## thermal ALD of Mo on Mo(321) using sequential pulses of Cp2MoH2, O3 and H2, doses: 10 Pa for 2 s then 100 Pa for 10 s then 100 Pa for 10 s, with 5 s purges
a mean-field microkinetic model on RPBE//rev-vdW-DF2 (worse than guessing on published processes) results
remark: this model missed its lab check; every site acts as a step edge in the model; the precursor already loosens a ligand as it lands; the model has no sink for the precursor's carbon, so any that stays limits growth; saturation is unsure, as dense layers rebuild the surface
onset temperature of the ALD window in a scan from 50 to 400 °C: 275 °C